First-principles data

LaPdAl2Ge (C2); mBEEF; density of states within about 0.4 eV of the Fermi level 0.246 states/eV per atom
ZrAuGa (F-43m), (110) surface, 13.2 Å film; DFT-HSE06; calculated band gap 0.00 eV
CuAlSTe (Cc), Se substituting for Te, 1 in 10; DFT-r2SCAN; substitution energy -0.69 eV
Hf3Pt2NiAl3 (P31m), neutral Pt vacancy (V_Pt), periodic cell with 27 atoms; DFT-r2SCAN; density of states within about 0.4 eV of the Fermi level 0.347 states/eV per atom
Sc2RuCo (P4/mmm); DFT-PBEsol; elastic constant C33 253.7 GPa; elastic constant C44 55.14 GPa; Poisson's ratio (Hill average) 0.302; longitudinal speed of sound in a polycrystal 5.811 km/s; transverse speed of sound in a polycrystal 3.097 km/s; elastic Debye temperature 415.8 K
SnZrBr6 (R-3), Se on the Br site (Se_Br), 1-in-24 replacement; DD-PBE0 (remark: doubtful); calculated widest gap near the Fermi level 1.412 eV
SrZn2InGa(1 0 0) (I4mm), 8.8 Å thick; HSE12s; density of states within about 0.2 eV of the Fermi level 0.406 states/eV per atom
Ru3GeSi2 (P4/mmm), neutral antisite Ru on the Si sublattice (Ru_Si), 24-atom supercell, referenced to the pure elements; OFR2 (remark: doubtful: it includes the strain energy of another functional's geometry); defect formation energy 2.68 eV